First-principles data

[HSE06 hybrid DFT] h-boron nitride [#194], nitrogen–magnesium defect pair (NB–MgB), at the measured lattice, charge 0, spin 1/2, about C1 symmetry, nucleus: N with 1 N at 1.31 Å, 1 B at 1.44 Å and 1 Mg at 1.94 Å, 1.31 Å from the atom with the most spin: smallest-magnitude principal value of the ¹⁴N hyperfine tensor = -4.35 MHz, ¹⁴N A-tensor eigenvalue of intermediate magnitude = -5.19 MHz, ¹⁴N HFC tensor principal value of greatest magnitude = 29.0 MHz, core-polarization contribution to the ¹⁴N isotropic hyperfine coupling constant = -10.0 MHz
[HSE06 hybrid DFT] beta-Si3N4 [P63/m], Os on Si's site, charge -1, spin 1/2, about Cs symmetry, nucleus: N with 3 Si at 1.72 to 1.75 Å, 4.55 Å from the atom with the most spin, mean of 2 alike: smallest-magnitude principal value of the ¹⁴N hyperfine tensor = 3.48 MHz, ¹⁴N A-tensor eigenvalue of intermediate magnitude = 3.50 MHz, ¹⁴N HFC tensor principal value of greatest magnitude = 4.90 MHz, core-polarization contribution to the ¹⁴N isotropic hyperfine coupling constant = -0.34 MHz
[HSE06 hybrid DFT] wurtzite aluminum nitride, zinc–oxygen defect pair (ZnAl–ON), charge +1, spin 1/2, about Cs symmetry, nucleus: N with 4 Al at 1.89 Å, 2.95 Å from the atom with the most spin, mean of 2 alike: smallest-magnitude principal value of the ¹⁴N hyperfine tensor = -0.56 MHz, ¹⁴N A-tensor eigenvalue of intermediate magnitude = -0.59 MHz, ¹⁴N HFC tensor principal value of greatest magnitude = 6.88 MHz, core-polarization contribution to the ¹⁴N isotropic hyperfine coupling constant = -2.39 MHz
[HSE06 hybrid DFT] wurtzite GaN [P63mc], Mn on Ga's site next to interstitial N, charge 0, spin 5/2, about C1 symmetry, nucleus: N with 1 N at 1.30 Å, 1 Ga at 1.85 Å and 1 Mn at 1.89 Å, part of the defect, 1.89 Å from the atom with the most spin (remark: a state with opposed spins is lower; not HSE06's ground state): smallest-magnitude principal value of the ¹⁴N hyperfine tensor = -1.67 MHz, ¹⁴N A-tensor eigenvalue of intermediate magnitude = -5.10 MHz, ¹⁴N HFC tensor principal value of greatest magnitude = 18.3 MHz, core-polarization contribution to the ¹⁴N isotropic hyperfine coupling constant = -5.30 MHz
[HSE06 hybrid DFT] sinoite (disilicon dinitride oxide), fluorine–aluminum defect pair (FO–AlSi), charge -1, spin 1/2, about C1 symmetry, nucleus: N with 3 Si at 1.71 to 1.78 Å, 1.78 Å from the atom with the most spin (remark: this charge is never the stable one): smallest-magnitude principal value of the ¹⁴N hyperfine tensor = 46.9 MHz, ¹⁴N A-tensor eigenvalue of intermediate magnitude = 47.4 MHz, ¹⁴N HFC tensor principal value of greatest magnitude = 60.9 MHz, core-polarization contribution to the ¹⁴N isotropic hyperfine coupling constant = -3.54 MHz
[HSE06 hybrid DFT] monoclinic hafnium oxide [#14], nitrogen–niobium defect pair (Nᵢ–Nb_{Hf}), charge +1, spin 1/2, about C1 symmetry, nucleus: N with 1 O at 1.33 Å, 1 Nb at 2.09 Å and 2 Hf at 2.21 to 2.46 Å, part of the defect and with the most spin (remark: this charge is never the stable one): smallest-magnitude principal value of the ¹⁴N hyperfine tensor = -9.88 MHz, ¹⁴N A-tensor eigenvalue of intermediate magnitude = -13.5 MHz, ¹⁴N HFC tensor principal value of greatest magnitude = 76.9 MHz, core-polarization contribution to the ¹⁴N isotropic hyperfine coupling constant = -29.9 MHz